Calculations on a vacancy on the Si site near the SiO₂-on-4H-SiC(112̄0) interface (2.3 Å into the 4H-SiC from interface 1, at a site bonded to 4 C) with HSE06 (remark: one site in one model; the defect moves or rebonds away from this site; a broken-symmetry spin state) yield a net spin moment, q = 0 of 0.00 μB, a nearest C–C spacing across the vacancy for q = 0 of 1.53 Å and a largest Hirshfeld atomic magnetic moment, on C, in charge state 0 of 0.45 μB.
With HSE06, we obtain for Ga_Al defect near the interface between amorphous Al₂O₃ and the amorphous InGa₃Zn₂O₈ beneath it (0.3 Å into the amorphous Al2O3 from interface 2, at a site bonded to 4 O) (remark: one site in one model) a net spin moment, q = 0 of 0.00 μB, a closest-neighbor bond length of the Ga atom, to O, charge state 0 of 1.827 Å and an intrinsic atomic orbital (IAO) partial charge of Ga in charge state 0 of 1.15 e.
Calculations on interstitial Ga near the amorphous-SiO₂-on-amorphous-InGaZnO₄ interface (model 2) (2.3 Å into the amorphous SiO2 from interface 2, bonded to 5 O at charge +3, bonded to 1 O at charge +1) with HSE06 (remark: one site in one model; its depth differs with its charge) yield a net spin moment, q = +2 of 1 μB, a closest-neighbor bond length of the Ga atom, to O, charge state +2 of 1.961 Å, an intrinsic atomic orbital (IAO) partial charge of Ga in charge state +2 of 0.80 e and a largest Hirshfeld atomic magnetic moment, on Ga, in charge state +2 of 0.55 μB.